According to rev-vdW-DF2, the reaction Al(Me-amd)I* → AlI* + Me-amd* on Al/Cu-terminated θ-CuAl2(101) (Me-amd: N,N'-dimethylacetamidinate) has a TS Al···N distance (bond cleavage) of 2.78 Å, a ν‡ (magnitude of the imaginary frequency, fixed slab) of 93 1/cm, a q_ads(TS), net Bader charge of -0.48 e and a zero-point energy correction to the forward activation energy of 0.01 eV.